{"compound": "hexagonal CsSnSb", "space_group": "P63mc", "method": "optPBE-vdW", "volume [Å³ per atom]": 43.0}
{"compound": "CBr4N2S3", "space_group": "Pna21", "system": "at 1 GPa", "method": "PET-OMAD-S+D3(BJ) (machine-learned potential)", "lowest optical phonon at the zone centre (negative if imaginary) [cm⁻¹]": 36.57}